When Ti12Cu3Ni (space group I4/mmm) (+1% uniaxial strain along [110]) is calculated with r2SCAN, the average Poisson strain is -0.358 %.

When As₂Ge₂Te₅ (space group P-3m1) (+0.5% uniaxial strain along [0001]) is calculated with r2SCAN+rVV10, the average Poisson strain is -0.089 %.

When GaI₄Na₃ (space group I4/mmm) (+1.5% uniaxial strain along [110]) is calculated with HSE06, the average Poisson strain is -0.445 %.

We ran r2SCAN on CuAl2-type iron digermanide (+1.5% uniaxial strain along [001]) and found that its average Poisson strain is -0.199 %.

We ran r2SCAN+rVV10 on PtS₈Sn₂Zr (space group P3m1) (+2% uniaxial strain along [1-100]) and found that its average Poisson strain is -0.572 %.

We ran r2SCAN+rVV10 on Pt₃S₂Se₂Te₂ (space group P3m1) (+3% uniaxial strain along [11-20]) and found that its average Poisson strain is -1.808 %.

We ran r2SCAN on Au₂Pd₁₀SSe (space group I4/mmm) (+2% uniaxial strain along [001]) and found that its average Poisson strain is -0.727 %.

When TiCo6Ge6 (space group P6/mmm) (-1% uniaxial strain along [11-20]) is calculated with r2SCAN, the average Poisson strain is 0.215 %.

We ran HSE06 on F₉GaSc₂ (space group P-3m1) (-1.2% uniaxial strain along [0001]) and found that its average Poisson strain is 0.479 %.

When Co₂PdPt (space group P4/mmm) (-0.5% uniaxial strain along [001]) is calculated with PBEsol, the average Poisson strain is 0.150 %.

When GaLaN₂ (space group P3₁21) (-1.2% uniaxial strain along [0001]) is calculated with HSE06, the average Poisson strain is 0.305 %.

We ran r2SCAN on NiS₆Ti₃ (space group R-3) (-1.5% uniaxial strain along [1-100]) and found that its average Poisson strain is 0.318 %.

We ran r2SCAN on PtCo3Al4 (space group P4/mmm) (+1.5% uniaxial strain along [110]) and found that its average Poisson strain is -0.405 %.

When BaNiO3-type barium titanium selenide (-1% uniaxial strain along [0001]) is calculated with r2SCAN, the average Poisson strain is 0.180 %.

We ran HSE06 on ordered AlAs₀.₇₅Sb₀.₂₅ (space group R3m) (+2% uniaxial strain along [0001]) and found that its average Poisson strain is -0.389 %.

We ran r2SCAN on ordered Hf₀.₂Ti₀.₈N (space group I4/mmm) (+1.5% uniaxial strain along [110]) and found that its average Poisson strain is -0.277 %.

When AsNpTe (space group P4/nmm) (+1% uniaxial strain along [001]) is calculated with PBEsol, the average Poisson strain is -0.301 %.

When Ag₈Li (space group P-3m1) (-1.5% uniaxial strain along [0001]) is calculated with r2SCAN, the average Poisson strain is 0.401 %.

When I₇Nb₃Te (space group P3m1) (+0.8% uniaxial strain along [11-20]) is calculated with r2SCAN+D3(BJ), the average Poisson strain is -0.172 %.

When Ga₆InN₇ (space group R3m) (-1.5% uniaxial strain along [1-100]) is calculated with r2SCAN, the average Poisson strain is 0.393 %.

When ordered GaTe₀.₅S₀.₅ (space group R3m) (-3% uniaxial strain along [1-100]) is calculated with HSE06+D3, the average Poisson strain is 0.681 %.

When MgCd4S4Te (space group R3m) (-1.2% uniaxial strain along [0001]) is calculated with HSE06, the average Poisson strain is 0.357 %.

We ran r2SCAN on AgAlF₆ (space group R-3) (-1% uniaxial strain along [0001]) and found that its average Poisson strain is 0.449 %.

When ordered AlAs₀.₈Sb₀.₂ (space group I-4) (+2.25% uniaxial strain along [001]) is calculated with HSE06, the average Poisson strain is -0.687 %.